Computed values

According to HSE, H_i in a-In-Ga-Zn-O (In:Ga:Zn = 2:2:1) (S8 (168-atom structural model)) (remark: a learned potential made the glass; the activation energy is too high, to judge by measurements) has an effective long-range hopping barrier with the deepest site as energy zero, charge +1 of 1.05 eV.
At the HISS level, H_i defect in amorphous In-Si oxide, cation ratio In:Si = 14:1 (S1 (152-atom structural model)) (remark: a learned potential made the glass; the activation energy is too high, to judge by measurements on In-Ga-Zn oxides) shows an effective long-range hopping barrier with the deepest site as energy zero, charge +1 of 1.38 eV.